First-principles data

hybrid DFT (HSE06) run on ordered AlSb0.125As0.875 (No. 216), Sn_Sb center, an ordered alloy finished: distance from the Sn atom to its nearest neighbour, Al (charge +1) = 2.59 Å, displacement of the Sn atom from the lattice site (charge +1) = 0.09 Å, distance from the Sn atom to its nearest neighbour, Al (charge 0) = 2.57 Å, displacement of the Sn atom from the lattice site (charge 0) = 0.09 Å, distance from the Sn atom to its nearest neighbour, Al (charge -1) = 2.54 Å, displacement of the Sn atom from the lattice site (charge -1) = 0.01 Å